Simulation summary

According to HSE06 on r2SCAN geometries, an O atom (bonded to 2 In, 1 Ga and 1 Zn; 3.65 Å from the defect) at an O vacancy (charge +2; the missing O was bonded to 3 In and 1 Ga; nearest metals Ga at 2.1 Å, In at 2.3 Å, In at 2.4 Å, In at 2.5 Å and Zn at 3.1 Å) in InGaZnO4 (amorphous) (remark: such values missed their lab check; a learned potential made the glass; includes a lasting rearrangement of the glass) has a quadrupole coupling C_Q of ¹⁷O of -3.50 MHz.